Calculated properties

- half-Heusler ScPdSb [F-43m]: r2SCAN shifted to the HSE06 gap static index of refraction (electronic only) 3.94, optical permittivity ε_opt 15.6, refractive index at 589 nm 4.48, threshold energy for direct absorption of 1 per micrometer 1.42 eV, calculated onset–gap separation (E_onset − E_gap) 0.95 eV, threshold energy for direct absorption of 10 per micrometer 1.48 eV
- IrAl3 [P4_2/mnm]: r2SCAN minimum Ir–Al interatomic distance 2.43 Å
- RhPt5B3 [C2/m]: r2SCAN CIELAB lightness L* 74, color coordinate a* 1, b* coordinate in CIELAB colour space 7, C* value in CIELAB color space 7
- Mg6PdAu [I4/mmm]: r2SCAN R(450 nm) 77 %, R(550 nm) 78 %, R(633 nm) 79 %, R(650 nm) 79 %
- TaNbRhCu [Pmmm]: r2SCAN unscreened free-carrier plasma energy ħω_p 6.28 eV, smallest principal value of unscreened ħω_p 6.10 eV, lowest plasmon energy 14.82 eV, −Re(ε)/Im(ε) at a wavelength of 633 nm 0.61, solar absorptance of an opaque sample 32 %, visible transmittance T_vis at a film thickness of 10 nm 22 %
- Ti3CuZn12 [P4/mmm]: r2SCAN (remark: metallic, and in good metals electrons carry most of the heat) Pugh's ratio B/G 1.83, longitudinal elastic wave velocity (v_l) 5.19 km/s, transverse elastic wave velocity v_t 2.92 km/s, mean sound speed 3.24 km/s, Θ_D 399 K, lower limit of lattice thermal conductivity 1.0 W/(m K)
- Fe9Rh3B4 [Pm]: r2SCAN per-atom electron population of the occupied Fe(3d) states 6.7, normalized first moment of the occupied Fe 3d projected density of states about E_F -2.92 eV, per-atom electron population of the occupied Rh(4d) states 8.2, normalized first moment of the occupied Rh 4d projected density of states about E_F -3.39 eV, per-atom electron population of the occupied B(2p) states 2.8, normalized first moment of the occupied B 2p projected density of states about E_F -4.63 eV
- La4In5 [P6_3/mcm]: r2SCAN interband ε_2 at 0.5 eV 91, interband ε_2 at 0.75 eV 66, interband ε_2 at 1 eV 47, interband ε_2 at 1.25 eV 36, interband ε_2 at 1.5 eV 31, interband ε_2 at 2 eV 18
- NaErGeO4 [Pnma]: r2SCAN modulus of rigidity (G) 52.1 GPa, elastic modulus 133 GPa, Poisson ratio 0.28, density ρ 5.74 g/cc, incompressibility K 101 GPa, universal elastic anisotropy (A_U) 0.03
- YZrRh2 [P4/mmm]: r2SCAN real part of the dielectric constant at a wavelength of 633 nm -2.0, imaginary relative permittivity (2nk) at 633 nm 12
- Sr2AgTcO6 [P2_1/c]: r2SCAN CBM effective mass 1.60 m_e
- LiAtO3 [P6_3]: r2SCAN minimum At–O interatomic distance 1.97 Å, minimum Li–O interatomic distance 2.07 Å